How well do first-principles methods describe Ba2BiIrO6 (Fm-3m)?

### Lattice constant a
| source | value | notes |
|---|---|---|
| DFT (PBEsol) | 8.463 Å | calculated |
| expt. | 8.518 Å | cubic rock-salt-ordered double perovskite, 500 K |